First-principles data

Within r²SCAN, tetragonal CeSrN2 [#129] is found to have a formation energy from the elements of -1.33 eV per atom. Within r2SCAN+rVV10, B2 ZnRh is found to have a formation energy from the elements of -0.43 eV per atom.